Compound & Method & Result \\
\hline
cubic InP (110) covered by orthorhombic PtSi (011) & r2SCAN+rVV10 & minimum interfacial distance 2.23 Å; interface dipole (ID) 0.333 eV \\
P63/mmc Pm(0001) on Fm-3m YH2(111) & r2SCAN+rVV10 & ideal work of separation (W$_{sep}$) 1.78 J/m²; minimum interfacial distance 2.35 Å; contact potential difference (CPD) 0.447 eV \\